Calculations on Mg₂HfTiRh₄ in No. 123 with r2SCAN yield a mean atomic volume of 15.2 Å^3/atom.
Calculations on Ca₂AgGe₃ in No. 69 with r2SCAN yield a CIELAB lightness L* of 74, a CIELAB a* (+ red, − green) of -3, a b* of -1 and a CIELAB chroma C* of 4.
Calculations on Ag₃Au₄Zn₂ in No. 12 with r2SCAN yield a NN Au–Zn separation of 2.72 Å, a distance between nearest silver atoms of 2.81 Å and a NN Ag–Au separation of 2.82 Å.
With r2SCAN+rVV10, we obtain for Ba₂Sn₄Bi₅ in No. 12 a bulk resistivity times mean free path along the axis where the product is largest of 35.2 ×10⁻¹⁶ Ω m².